Calculated properties

When the intermediate in the aqueous cleavage of the Si-O bond of Si(CH3)3-OSi(OH)3 (a cluster model of a silylated oxide or low-k film) by F⁻ (3 further explicit waters, etchant at 1 mol/L, associative path; at this point: adduct) is calculated with B3LYP-D4/C-PCM, the Si-O distance (bond to the leaving group) is 1.958 Å, the Si-F distance (new bond) is 1.817 Å and the angle between the new bond and the bond to the leaving group is 178 degrees.
We ran ωB97M-V//ωB97X-D3(BJ) on gaseous FCO (name: fluoroformyl radical) (remark: not checked against measurements) and found that its vertical ionization energy is 11.25 eV, its vertical electron affinity is 1.36 eV, its adiabatic electron affinity (the anion is much stretched) is 2.39 eV and its anion vertical detachment energy (the anion is much stretched) is 3.70 eV.
When the band of the twist of NH2 bonded to two Mo (one mode per cell) at the reacting site after the step NH3 → NH2* + H* (NH3 dissociates at a bond to H) on clean Mo(110) (1.1 nm² cell) is calculated with rev-vdW-DF2 (remark: such values missed their lab check in r2SCAN+rVV10; the product may have lower forms), the harmonic wavenumber is 633 cm-1.
When atomic Cl adsorbed on bare wurtzite ZnO(10-10) (coverage 0.75 per nm²) is calculated with rev-vdW-DF2//r²SCAN+rVV10 (remark: not checked against measurements; a self-trapped state could be lower; the gap nearly closes, so it's sensitive to the cell and method), the adsorption energy (negative if bound) is -2.14 eV and the adsorption energy (against half a free Cl2 molecule) is -0.72 eV.
When the reaction Si3H8(g) → Si2H5* + SiH3* (dissociative adsorption) at the two atoms of one dimer (bare Si and bare Si) on otherwise H-covered Si(001) with a (2×1) reconstruction (2.36 nm² cell) is calculated with r²SCAN+rVV10, the zero-point correction to the activation barrier (from the adsorbed state) is -0.04 eV, the zero-point correction to the transition-state energy (relative to the separated reactants) is 0.00 eV, the zero-point correction to the adsorption energy before reaction is 0.03 eV and the zero-point correction to the reaction energy (from the separated reactants to the product) is 0.05 eV.
We ran DFT-r2SCAN on a Ti interstitial (Ti_{i}) in rhombohedral aluminum trifluoride (remark: the spin is unsure; a lower state may be missing; the guest may have taken a host atom's site) and found that its unpaired electrons (charge +4) is 0.0.
When a Ga atom (bonded to 4 O at 1.79 to 1.86 Å) in InGaZnO4 (amorphous, low density, 5.53 g/cm³) (defect-free, quenched sample 7) is calculated with LAK on r²SCAN geometries (remark: such values missed their lab check; a learned potential made the glass; the sign means little, as η is near 1), the quadrupole coupling C_Q of ⁷¹Ga is 18.6 MHz.
We ran transition-state theory with Eckart tunneling on PW6B95-D3(BJ)//ωB97X-D3(BJ) on the gas-phase reaction NH3 + SiH(NH2)3 → H2 + Si(NH2)4 (second reactant: a molecular model of a hydride on nitride; surface modeled: silicon nitride) (remark: not checked against measurements) and found that its log10 of the rate constant in cm³ molecule⁻¹ s⁻¹ (100 °C, high-pressure limit) is -33.1, its log10 of the rate constant in cm³ molecule⁻¹ s⁻¹ (200 °C, high-pressure limit) is -29.2, its log10 of the rate constant in cm³ molecule⁻¹ s⁻¹ (300 °C, high-pressure limit) is -26.6 and its log10 of the rate constant in cm³ molecule⁻¹ s⁻¹ (400 °C, high-pressure limit) is -24.7.